Simulation summary

He_i in rhombohedral Zr3Al3C5 (R3m) was studied in r²SCAN, where its binding energy of a single interstitial He atom equals -2.26 eV, its partial atomic volume of a single added He atom equals 3.5 Å3 and its M_tot(host cell + one He atom) − M_tot(host cell) equals 0.00 μ_B.
Within HSE06 with PBE spin-orbit shift and PBE potential alignment, the Ga3InP4-on-GaAs stack (GaAs strain −0.25%, cation-first sequence) (remark: positive if it keeps its carrier in the second material) is found to have a valence band offset of 0.340 eV and an offset between the conduction band minima of 0.234 eV.